Calculated properties

Calculations on Ga2SSeTe2Zn (P1, triclinic) (-2% biaxial strain parallel to (100)) with r2SCAN meta-GGA yield a longest S–X distance (X = first-shell neighbor) of 2.356 Å and an ε⊥ (normal to the (100) plane) of 1.607 %.